DFT results

formula  theory  result
oxygen on the (111) face of nickel with a layer of copper just beneath the top atomic layer  the mean of r2SCAN and BEEF-vdW  O adsorption energy at 1/4 ML -2.59 eV; O adsorption energy from 1/4 to 1/2 ML -1.39 eV; O adsorption energy from 1/2 to 1 ML 0.169 eV; change in work function at 1/4 ML 0.67 eV; upright O vibration at 1/4 ML 513 cm⁻¹; energy of swapping the top two layers under oxygen 0.40 eV/atom
oxygen adlayer on an Al(111) slab strained by -2.5%  HSE06 (our DFT code, free layers: 2, k points: 12, layers: 4)  O adsorption energy at 1/4 ML -4.34 eV; O adsorption energy from 1/4 to 1/2 ML -4.46 eV; O adsorption energy from 1/2 to 1 ML -4.87 eV; change in work function at 1/4 ML -0.06 eV
chemisorbed oxygen on Ir/Ni(111) capped with one monolayer of Ni (+7% strain)  BEEF-vdW (VASP)  O adsorption energy at 1/4 ML -2.47 eV; O adsorption energy from 1/4 to 1/2 ML -1.79 eV; O adsorption energy from 1/2 to 1 ML -0.494 eV; change in work function at 1/4 ML 0.88 eV; upright O vibration at 1/4 ML 427 cm⁻¹
O/Re(1 ML)/Ru(0001)  r2SCAN (VASP, four layers)  O adsorption energy at 1/4 ML -3.48 eV; O adsorption energy from 1/4 to 1/2 ML -3.37 eV; O adsorption energy from 1/2 to 1 ML -3.06 eV; change in work function at 1/4 ML -0.061 eV; upright O vibration at 1/4 ML 561 cm⁻¹
oxygen adlayer on a Cr(110) slab strained by +3%  the mean of r2SCAN and BEEF-vdW  O adsorption energy at 1/4 ML -4.58 eV; O adsorption energy from 1/4 to 1/2 ML -3.94 eV; O adsorption energy from 1/2 to 1 ML -3.05 eV; change in work function at 1/4 ML 0.095 eV; upright O vibration at 1/4 ML 503 cm⁻¹; energy of swapping the top two layers under oxygen 0.00 eV/atom
oxygen adlayer on a Re(0001) slab strained by +1.5%  the mean of r2SCAN and BEEF-vdW  O adsorption energy at 1/4 ML -3.66 eV; O adsorption energy from 1/4 to 1/2 ML -3.52 eV; O adsorption energy from 1/2 to 1 ML -3.06 eV; change in work function at 1/4 ML 0.095 eV; upright O vibration at 1/4 ML 525 cm⁻¹; energy of swapping the top two layers under oxygen 0.00 eV/atom
O_ads on Rh/Ir(111) capped with one monolayer of Mo (strain = +0.8%)  the mean of r2SCAN and BEEF-vdW  O adsorption energy at 1/4 ML -4.30 eV; O adsorption energy from 1/4 to 1/2 ML -4.25 eV; O adsorption energy from 1/2 to 1 ML -3.76 eV; change in work function at 1/4 ML -0.14 eV; upright O vibration at 1/4 ML 514 cm⁻¹; energy of swapping the top two layers under oxygen 0.40 eV/atom
oxygen on Mo_ML/Ru/W(110)  PET-MAD (a learned potential)  O adsorption energy at 1/4 ML -6.00 eV; O adsorption energy from 1/4 to 1/2 ML -5.04 eV; O adsorption energy from 1/2 to 1 ML -4.42 eV; upright O vibration at 1/4 ML 481 cm⁻¹
O_ads on Ru(0001) covered with one monolayer of Pd (strain = +1.2%)  PET-MAD (a learned potential)  O adsorption energy at 1/4 ML -1.82 eV; O adsorption energy from 1/4 to 1/2 ML -1.15 eV; O adsorption energy from 1/2 to 1 ML 0.0829 eV; upright O vibration at 1/4 ML 454 cm⁻¹
O_ads on Os(0001) covered with one monolayer of Pt (strain = +4.5%)  PET-MAD (a learned potential)  O adsorption energy at 1/4 ML -1.92 eV; O adsorption energy from 1/4 to 1/2 ML -1.40 eV; O adsorption energy from 1/2 to 1 ML -0.488 eV; upright O vibration at 1/4 ML 373 cm⁻¹
oxygen on a monolayer of Cu on Zn on Cr(110)  r2SCAN (VASP)  O adsorption energy at 1/4 ML -2.08 eV; O adsorption energy from 1/4 to 1/2 ML -0.33 eV; O adsorption energy from 1/2 to 1 ML 1.15 eV; change in work function at 1/4 ML 0.11 eV; upright O vibration at 1/4 ML 394 cm⁻¹
oxygen on the (111) face of aluminum with a layer of ruthenium just beneath the top atomic layer  PET-MAD (a learned potential)  O adsorption energy at 1/4 ML -5.47 eV; O adsorption energy from 1/4 to 1/2 ML -5.60 eV; O adsorption energy from 1/2 to 1 ML -6.16 eV; upright O vibration at 1/4 ML 381 cm⁻¹
oxygen on Cu(111) at +1% strain  HSE06 (our DFT code)  O adsorption energy at 1/4 ML -1.18 eV; O adsorption energy from 1/4 to 1/2 ML 0.121 eV; O adsorption energy from 1/2 to 1 ML 1.68 eV
oxygen adlayer on a Pd(111) slab strained by +1.5%  HSE06 (our DFT code)  O adsorption energy at 1/4 ML -1.29 eV; O adsorption energy from 1/4 to 1/2 ML -0.725 eV; O adsorption energy from 1/2 to 1 ML 0.852 eV; change in work function at 1/4 ML 0.67 eV
O/Ni(1 ML)/Be(0001)  PET-MAD (a learned potential)  O adsorption energy at 1/4 ML -2.68 eV; O adsorption energy from 1/4 to 1/2 ML -1.20 eV; O adsorption energy from 1/2 to 1 ML 0.73 eV; upright O vibration at 1/4 ML 601 cm⁻¹
O_ads on V(110) covered with one monolayer of Al (strain = -0.5%)  PET-MAD (a learned potential)  O adsorption energy at 1/4 ML -4.89 eV; O adsorption energy from 1/4 to 1/2 ML -4.94 eV; O adsorption energy from 1/2 to 1 ML -5.60 eV; upright O vibration at 1/4 ML 407 cm⁻¹
oxygen adlayer on a V(110) slab strained by +1%  the mean of r2SCAN and BEEF-vdW  O adsorption energy at 1/4 ML -5.18 eV; O adsorption energy from 1/4 to 1/2 ML -4.60 eV; O adsorption energy from 1/2 to 1 ML -3.70 eV; change in work function at 1/4 ML -0.14 eV; upright O vibration at 1/4 ML 500 cm⁻¹; energy of swapping the top two layers under oxygen 0.00 eV/atom
oxygen adlayer on Ti(0001)  PET-MAD (a learned potential)  O adsorption energy at 1/4 ML -7.18 eV; O adsorption energy from 1/4 to 1/2 ML -7.10 eV; O adsorption energy from 1/2 to 1 ML -6.34 eV; upright O vibration at 1/4 ML 492 cm⁻¹
oxygen adlayer on a Mo(110) slab strained by -4%  r2SCAN (our DFT code)  O adsorption energy at 1/4 ML -4.29 eV; O adsorption energy from 1/4 to 1/2 ML -3.93 eV
chemisorbed oxygen on Ir/Re(0001) capped with one monolayer of Re (+6.5% strain)  PET-MAD (a learned potential)  O adsorption energy at 1/4 ML -5.24 eV; O adsorption energy from 1/4 to 1/2 ML -5.02 eV; O adsorption energy from 1/2 to 1 ML -3.39 eV; upright O vibration at 1/4 ML 411 cm⁻¹
oxygen adlayer on a Rh(111) slab strained by -2%  r2SCAN (our DFT code, four layers)  O adsorption energy at 1/4 ML -2.04 eV; O adsorption energy from 1/4 to 1/2 ML -1.62 eV; change in work function at 1/4 ML 0.69 eV; upright O vibration at 1/4 ML 511 cm⁻¹
oxygen on a monolayer of Ru on Pt(111)  RPA (GPAW)  O adsorption energy at 1/4 ML -2.86 eV
O/Mo(1 ML)/Tc(0001)  r2SCAN (VASP)  O adsorption energy at 1/4 ML -4.26 eV; upright O vibration at 1/4 ML 515 cm⁻¹
oxygen on Pt(111) at -4% strain  PET-MAD (a learned potential)  O adsorption energy at 1/4 ML -1.78 eV; O adsorption energy from 1/4 to 1/2 ML -0.775 eV; O adsorption energy from 1/2 to 1 ML 0.646 eV; upright O vibration at 1/4 ML 502 cm⁻¹
oxygen on Fe(110) at +10.8% strain  the mean of r2SCAN and BEEF-vdW  O adsorption energy at 1/4 ML -3.60 eV; upright O vibration at 1/4 ML 430 cm⁻¹; energy of swapping the top two layers under oxygen 0.00 eV/atom
O/Re(1 ML)/Pt(111)  r2SCAN (VASP)  O adsorption energy at 1/4 ML -3.65 eV; O adsorption energy from 1/4 to 1/2 ML -3.44 eV
oxygen on a monolayer of Tc on Ir(111)  the mean of r2SCAN and BEEF-vdW  O adsorption energy at 1/4 ML -3.74 eV; O adsorption energy from 1/4 to 1/2 ML -3.42 eV; O adsorption energy from 1/2 to 1 ML -3.01 eV; change in work function at 1/4 ML 0.0064 eV; upright O vibration at 1/4 ML 504 cm⁻¹; energy of swapping the top two layers under oxygen 0.45 eV/atom
O/Re/Re/Al(111)  BEEF-vdW (Quantum ESPRESSO)  O adsorption energy at 1/4 ML -3.52 eV; O adsorption energy from 1/4 to 1/2 ML -3.55 eV; O adsorption energy from 1/2 to 1 ML -3.21 eV; change in work function at 1/4 ML -0.06 eV
oxygen adlayer on an Os(0001) slab strained by -3%  PET-MAD (a learned potential)  O adsorption energy at 1/4 ML -3.15 eV; O adsorption energy from 1/4 to 1/2 ML -2.92 eV; O adsorption energy from 1/2 to 1 ML -2.24 eV; upright O vibration at 1/4 ML 541 cm⁻¹
O_ads on Ir(111) covered with one monolayer of Pt (strain = +2%)  PET-MAD (a learned potential)  O adsorption energy at 1/4 ML -1.87 eV; O adsorption energy from 1/4 to 1/2 ML -1.24 eV; O adsorption energy from 1/2 to 1 ML -0.0408 eV; upright O vibration at 1/4 ML 446 cm⁻¹
oxygen on the (0001) face of ruthenium with a layer of cobalt just beneath the top atomic layer  PET-MAD (a learned potential)  O adsorption energy at 1/4 ML -3.89 eV; O adsorption energy from 1/4 to 1/2 ML -3.38 eV; O adsorption energy from 1/2 to 1 ML -2.61 eV; upright O vibration at 1/4 ML 519 cm⁻¹
O_ads on Os(0001) covered with one monolayer of Ir (strain = -4.2%)  the mean of r2SCAN and BEEF-vdW  O adsorption energy at 1/4 ML -1.30 eV; O adsorption energy from 1/4 to 1/2 ML -0.956 eV; change in work function at 1/4 ML 0.44 eV; upright O vibration at 1/4 ML 521 cm⁻¹; energy of swapping the top two layers under oxygen -0.15 eV/atom